Calculated properties

A Ga atom (bonded to 4 O; 2.64 Å from the defect) at interstitial H (charge -1; as H on metal; nearest metals Ga at 1.6 Å, In at 2.5 Å, In at 2.5 Å, Zn at 2.6 Å and Ga at 2.6 Å) in low-density a-InGaZnO₄ (ρ = 5.53 g/cm³) was studied in r2SCAN meta-GGA (remark: not checked against measurements; a learned potential made the glass; usually not the lowest form at this charge; without the cell's charged background, about 0.2 eV higher per unit of positive charge; with the core hole its sign may differ), where its ΔEB(Ga 1s, initial state) with respect to the pristine-film Ga average equals -0.29 eV and its ΔEB(Ga 1s, initial state) with respect to the same site in the defect-free cell equals -0.51 eV.